Computed values

At the r²SCAN level, the (0001) NbK2Cl6 surface in No. 164 (11.3 Å film) shows a density of states within about 0.2 eV of the Fermi energy of 1.137 states/eV per atom. At the PBEsol level, the (001) surface of Ni2Cu in I41/amd (20.9 Å film) shows a density of states within about 0.2 eV of the Fermi energy of 1.265 states/eV per atom, a spin polarization near the Fermi level of -65.61 % and a largest local magnetic moment (spin contribution) of 0.608 Bohr magnetons. According to HSE12s, the (100) Ti3CN2 surface in No. 129 (7.5 Å film) has a density of states within about 0.2 eV of the Fermi energy of 0.313 states/eV per atom. At the r²SCAN level, a (100) film of YPd2Au8 (about 7 Å thick (on the ordered crystal's own axes), with Li for the outermost Au) (remark: doubtful) shows a density of states within about 0.2 eV of the Fermi energy of 0.399 states/eV per atom. At the PBEsol level, the (010) Co5Ir surface in No. 8 (5.1 Å film) shows a density of states within about 0.2 eV of the Fermi energy of 1.247 states/eV per atom, a spin polarization near the Fermi level of -54.19 % and a largest local magnetic moment (spin contribution) of 1.960 Bohr magnetons. At the BEEF-vdW level, BiSnCu2Au2 in No. 107 shows a density of states within about 0.2 eV of the Fermi energy of 0.314 states/eV per atom. At the r²SCAN level, the (001) Ga4NiCa surface in No. 51 (6.8 Å film) (remark: doubtful) shows a density of states within about 0.2 eV of the Fermi energy of 0.591 states/eV per atom. At the HSE06 level, a thin film exposing the (110) face of Cr3V5 (about 8 Å thick, with Fe for the outermost Cr) shows a density of states within about 0.2 eV of the Fermi energy of 0.713 states/eV per atom. At the r²SCAN level, the (100) Pt4La4Sr surface in No. 87 (14.3 Å film) shows a density of states within about 0.2 eV of the Fermi energy of 0.623 states/eV per atom. According to PBEsol, the (010) Ni2Pt3Co surface in No. 65 (11.4 Å film) has a density of states within about 0.2 eV of the Fermi energy of 1.306 states/eV per atom, a spin polarization near the Fermi level of -54.37 % and a largest local magnetic moment (spin contribution) of 2.085 Bohr magnetons. At the r²SCAN level, the (311) L12 Ni3Pt surface in No. 221 (5.4 Å film) shows a density of states within about 0.2 eV of the Fermi energy of 0.715 states/eV per atom, a spin polarization near the Fermi level of -61.12 % and a largest local magnetic moment (spin contribution) of 0.982 Bohr magnetons. At the PBEsol level, the (100) Sc2Se surface in No. 62 (3.6 Å film) shows a density of states within about 0.2 eV of the Fermi energy of 1.804 states/eV per atom. According to r²SCAN, the (010) AgGeSiP3 surface in No. 8 (5.6 Å film) has a density of states within about 0.2 eV of the Fermi energy of 0.368 states/eV per atom. At the HSE06 level, the (101) YMg5 surface in No. 123 (10.0 Å film) shows a density of states within about 0.2 eV of the Fermi energy of 0.613 states/eV per atom. According to PBEsol, the (100) Zn3CuSr surface in No. 63 (6.0 Å film) has a density of states within about 0.2 eV of the Fermi energy of 0.539 states/eV per atom. According to PBEsol, the (0001) Zn3Ta surface in No. 194 (6.7 Å film) has a density of states within about 0.2 eV of the Fermi energy of 0.932 states/eV per atom.